Simulation summary

EAM (force field) predicts that CoCuAl in No. 156 (remark: doubtful: it relaxed to a cell whose proportions differ from the given one's by over 8%; without LO-TO splitting) has a highest zone-center phonon of 262 cm-1.